Simulation summary

At the r2SCAN with semicore states level, an O atom (bonded to 1 Ga and 3 Zn at 1.89 to 2.09 Å) (the 3rd highest in coupling of 3 such) in amorphous Ga-Zn oxide (Ga:Zn = 1:2) (defect-free, quenched sample 5) (remark: such values missed their lab check; a learned potential made the glass) shows a C_Q(¹⁷O) of -1.03 MHz.

According to r2SCAN ΔSCF on r2SCAN+rVV10 geometries, a surface Cu atom (bonded to O; 1.1 Å below the adsorbate-free surface's top heavy atom; one of 4 alike) beside reacted 1,3-dimethylimidazol-2-ylidene (turned into C5H8N2O (with O from the slab, with no bond to the surface)) on pristine Cu2O (111) facet (adsorbed at an areal density of 0.81/nm²) (remark: its lab check passed, but had no case like this; another termination may be more stable; the surface is metastable, as it has a lower form; includes a rearrangement of the slab; its calibration, in a metal, may not carry over; other products may be lower; less sure for a transition metal in a compound) has a Cu 2p3/2 BE (vs. E_vac of the adsorbate-free surface, one-point calibration to experiment) of 937.57 eV.

At the DFT (r2SCAN) level, the defect pair of interstitial oxygen and off-center fluorine substituting for cobalt in Co in Fm-3m (supercell of 108 sites, pair distance 3.79 Å, 1 shared host neighbour, F with 4 and O with 6 neighbouring Co) (remark: not checked against measurements; r2SCAN overstates cobalt's moment; may include binding to the vacancy beside F; the interaction reaches far, so further shells and periodic images may matter) shows an Eb (positive if bound) of -0.144 eV.

At the DFT (PBEsol) level, the band of the Si-H stretch of SiH bonded to three Si (2 modes per cell) at the reacting site before the step Br* + H* → HBr(g) (at two bonded surface atoms (Ge-Br and Ge-H)) on otherwise H-terminated Si(110) (computational cell 1.3 nm² in area) shows an intensity-weighted band centre (harmonic) of 2107 cm^-1.

According to hybrid DFT (HSE06), the Mg–P complex (MgSi–PC) in 4H-SiC (4H polytype, charge 0, spin 1/2, on the quasi-cubic site of C and the quasi-cubic site of Si, about Cs symmetry, nucleus: Si with 4 C at 1.85 to 1.89 Å, 1.85 Å from the atom with the most spin, mean of 2 alike) has a net unpaired spin inside the atomic Voronoi polyhedron of 0.000 electrons, a local s-channel spin population (PAW-sphere projection) of -0.003 electrons, a site-projected net spin of p character (PAW sphere) of -0.007 electrons and a d-orbital spin population in the atom's PAW sphere of 0.009 electrons.

At the r2SCAN-D4/SMD//B3LYP-D4 level, the aqueous cleavage of the Ge-Ge bond of Ge(OH)3-GeH3 (a cluster model of germanium) by water (helped by NH3) (3 further explicit waters, etchant at 1 mol/L, associative path) (remark: this method missed its lab check) shows a Gibbs free energy of the product complex relative to the separated reactants at 25 °C of 22.8 kJ mol⁻¹.

According to HSE06 on r2SCAN geometries, In2O3 (Ia-3) with Nb on 3.12% of the In sites (9.5×10²⁰ cm⁻³) (periodic array of neutral dopants, site beside 6 O, at the undoped r2SCAN lattice, site symmetry 2, no spin-orbit coupling) (remark: not checked against measurements; another form is close in energy, and other methods may prefer it) has a Fermi level relative to the conduction band minimum of the undoped host at the same electron concentration with a jellium background of 1.783 eV.

At the r2SCAN+rVV10 level, GaN(10-10) carrying 6.1 × 10¹⁴ HCl cm⁻² on a termination of one OH per top Ga and one H per top N (periodic surface cell, 0.99 nm² in area) (remark: a rebuilt layer, which a real surface needn't reach) shows a highest occupied energy level in the top half of the slab with respect to vacuum of -7.26 eV and an E_CBM − E_vac for the slab's top half of -4.69 eV.

According to rev-vdW-DF2, free-standing SnO monolayer with an Al adatom (remark: the same atoms are lower as another defect; such values missed their lab check) has a (2+/+) CTL above the VBM of -0.74 eV, a (2+/+) CTL below the CBM of 3.79 eV, an ε(+2/+1) vs. vacuum of -6.33 eV, a (+/0) CTL above the VBM of 0.92 eV, a (+/0) CTL below the CBM of 2.13 eV and an ε(+1/0) vs. vacuum of -4.67 eV.

At the r2SCAN+rVV10 level, Sn6 cluster on Pt(111) (without surface reaction) (remark: this method missed its lab check; a larger cell may hold a lower, longer shape; the program warned about an electronic state) shows a relative energy of the upright or heaped isomer with respect to the flat-lying isomer of 1.80 eV.

At the LAK on r2SCAN geometries level, R3m InGaZnO4 with 11.1% of the In atoms replaced by Mn (1.4×10²¹ cm⁻³) (crystal with separate Ga and Zn layers, neutral dopants in a periodic supercell, undoped r2SCAN lattice parameters, without SOC) (remark: not checked against measurements) shows a M_tot per dopant of 4 μB, a local magnetic moment of Mn of 3.79 μB and a local magnetic moment on the neighbors of Mn of 0.03 μB.

According to HSE06 on r2SCAN geometries, an O atom (bonded to 1 In, 1 Ga and 1 Zn; 3.99 Å from the defect) at two interstitial H from a split H2 (charge 0; as one H on metal and a hydroxyl; the metals nearest to either H are Zn at 1.7 Å, Zn at 1.8 Å, Zn at 2.2 Å, In at 2.6 Å and In at 2.8 Å) in amorphous oxide with a metal composition of In:Ga:Zn = 2:1:3 (remark: such values missed their lab check; a learned potential made the glass) has a C_Q(¹⁷O) of 4.98 MHz.

At the RPBE//rev-vdW-DF2 level, atomic Cl adsorbed on Ru/Si-terminated CsCl-type RuSi(110) precovered with 7.2 Cl per nm² (0.97 nm² cell) (remark: the same calculation in rev-vdW-DF2 missed its lab check on clean surfaces) shows an Ead (negative = bound) of -1.96 eV and a ΔΔE_ads vs. clean surface (positive = weaker binding) of 0.56 eV.

According to r2SCAN+rVV10, the removal of one surface atom as Au(g) on Cl adsorbed on clean Au(111), coverage 3.4 nm⁻² (periodic surface cell, 0.87 nm² in area) (remark: not checked against measurements; an upper bound) has a lowest removal energy found among the sites, with any ligands supplied by the surface of 4.02 eV.

According to harmonic transition-state theory on optB88-vdW//rev-vdW-DF2, O2* → 2 O* on Me-amd-precovered Ru(10-15) (2.4 Me-amd nm⁻²) (1.69 nm² cell, Me-amd: N,N'-dimethylacetamidinate) (remark: the same calculation in rev-vdW-DF2 missed its lab check on clean surfaces' barriers; an adsorbed state may be short-lived; it may split as it lands) has a base-10 logarithm of the forward reaction rate constant in s⁻¹ at 200 °C of 13.0, a base-10 logarithm of the forward reaction rate constant in s⁻¹ at 300 °C of 13.1 and a base-10 logarithm of the forward reaction rate constant in s⁻¹ at 400 °C of 13.1.

At the rev-vdW-DF2 level, SiCl4 adsorbed on Si-terminated MnP-type RhSi(011) (axes b < a < c) precovered with 12.6 Si per nm² (1.58 nm² cell) (remark: the search may have missed a lower arrangement of the layer) shows a total net Bader charge summed over the adsorbate atoms of -0.05 e, a ΔΦ_ads of -0.07 eV and a highest adsorbate normal-mode frequency (harmonic approximation) of 593 cm^-1.

According to DFT (r2SCAN), GaSb in F-43m (pure shear stress on the (111) plane in the [1-10] direction) has a strain along the plane normal under 21% shear of 0.5 %, a strain along the plane normal under 24.5% shear of 0.4 %, a strain along the plane normal under 28% shear of 0.1 %, a strain along the plane normal under 31.5% shear of -0.3 % and a strain along the plane normal under 35% shear of -0.6 %.

According to transition-state theory on RPBE with PBEsol's prefactor, a Zn monomer at a close-packed step on Nb(110) (remark: the same calculation in r2SCAN+rVV10 missed its lab check on barriers; the slab's magnetism may be an artefact; the prefactor is assumed, and may be tenfold off) has a per-path rate constant for interlayer exchange down the step at 25 °C of 0.051 s⁻¹, a per-path rate constant for interlayer exchange down the step at 100 °C of 26 s⁻¹, a per-path rate constant for interlayer exchange down the step at 250 °C of 31000 s⁻¹ and a per-path rate constant for interlayer exchange down the step at 400 °C of 1.6e+06 s⁻¹.

At the binary-encounter-Bethe (BEB) theory on G0W0 levels//ωB97X-D3(BJ) level, gaseous AlMeBr (name: bromo(methyl)aluminium) (remark: this method missed its lab check) shows a σ_max (total electron-impact ionization) of 11.2 Å².

At the DFT (r2SCAN) level, the Al–vacancy complex (AlLa–VLa) in hexagonal La2O3 (net charge -3, C1 with pseudo-Cs symmetry) shows an interatomic distance d_Al–O from the defect Al, averaged over 4 adjacent O atoms of 1.801 angstrom and a total spin moment m_spin of 0 μB.

According to hybrid DFT (HSE06), an O vacancy near the interface of nitrided SiO2 on 4H-SiC(11-20) (0.6 Å into the amorphous SiO2 from interface 1, at a site bonded to 2 Si, Fermi level at the VBM of 4H-SiC, against O2 molecules) (remark: one site in one model; not checked against measurements) has an E_form(q = +2) of 5.34 eV, an E_form(q = +1) of 5.67 eV, an E_form(q = 0) of 5.83 eV and an E_form(q = -1) of 10.62 eV.

According to r2SCAN with semicore states, an O atom (bonded to 1 In and 3 Zn at 1.94 to 2.17 Å) in a-InZnO (In:Zn = 1:5) (defect-free quenched configuration #4) (remark: such values missed their lab check; a learned potential made the glass; the sign means little, as η is near 1) has a C_Q(¹⁷O) of 2.58 MHz.

At the all-electron r2SCAN ΔSCF on r2SCAN+rVV10 geometries level, a Cl atom (bonded to Zn; one of 2 alike) of gaseous zinc dichloride (ZnCl2) (isolated molecule) (remark: its lab check passed, but lacked some of these elements) shows a Cl 2p3/2 binding energy shift relative to Cl bonded to H in gas-phase HCl of -1.31 eV.

At the HSE06 at r2SCAN's lattice level, Al on Y's site next to interstitial O in cubic Y2O3 in Ia-3 (charge -2, C1 symmetry, local vibrational mode: the 2nd highest of 5, mainly a stretch of O-Al) (remark: its lab check passed, but had no case like this) shows a wave number within the harmonic approximation of 712 cm^-1.